DFT (r2SCAN) predicts that the (210) surface of Be2O(NO3)2 (Pa-3) (remark: perhaps lowered by a distortion) has a specific surface energy of 0.18 J/m^2. DFT (r2SCAN) predicts that the (201) surface of L10 FeNi has a specific surface energy of 2.56 J/m^2. DFT (r2SCAN) gives the (111) surface of monoclinic Co<sub>5</sub>Ni<sub>2</sub> (#12) a specific surface energy of 2.61 J/m^2. DFT (r2SCAN) gives the (001) surface of monoclinic LiBC<sub>2</sub>O<sub>6</sub> (#5) (remark: may be polar) a specific surface energy of 1.75 J/m^2. DFT (r2SCAN) gives the (310) surface of tetragonal Zr<sub>2</sub>Co<sub>2</sub>In (#127) a specific surface energy of 1.82 J/m^2. r2SCAN+rVV10 gives the (100) surface of cubic PbSe<sub>2</sub> (#205) a specific surface energy of 0.26 J/m^2. DFT (r2SCAN) gives the (100) surface of cubic LiCoCr<sub>4</sub>S<sub>8</sub> (#216) a specific surface energy of 0.59 J/m^2. r2SCAN+rVV10 gives the (0001) surface of trigonal Cu<sub>3</sub>ZnTe<sub>4</sub> (#156) a specific surface energy of 0.41 J/m^2.